compound; space group; method; remark; me* [m0]
BiSc3S2Te4; R3m; HSE06+D3(BJ); -; 0.60
MgBeGeSiAs4; I-4; DFT (PBEsol); -; 0.30
NaYAs2O7; C2; r2SCAN meta-GGA; -; 0.51
rubidium yttrium iodide (Rb3YI6); R-3; HSE03; doubtful; 2.33
lithium lanthanum yttrium telluride (Li2LaYTe4); P2/m; r2SCAN meta-GGA; doubtful; 0.44
cesium aluminum chloride (Cs2AlCl5); I4mm; HLE16; -; 0.96
rubidium potassium indium iodide (Rb2KInI4); P2/m; r2SCAN meta-GGA; doubtful; 0.54
Cs4SSe; P4/mmm; MS-B86bl; -; 0.38
InScB2As4; I-42m; HSE06 hybrid DFT; -; 0.33
MgCd2SSe2; P3m1; WC; doubtful: the gap is so narrow that the bands may be inverted; 0.20
Sn3P4; P-43m; MGGAC; -; 0.36
Be2PN3; Cmc21; r²SCAN+D3(BJ)-ATM; -; 0.56
scandium lead tantalum oxide (ScPb2TaO6); Amm2; TASK; doubtful; 2.39
magnesium cadmium mercury selenide (MgCdHgSe3); Imm2; rMGGAC; -; 0.17
Al2Ga2N3P; Cm; HSE06 hybrid DFT; -; 0.23
rubidium calcium chloride (Rb2CaCl4); I4/mmm; r2SCAN meta-GGA; -; 0.46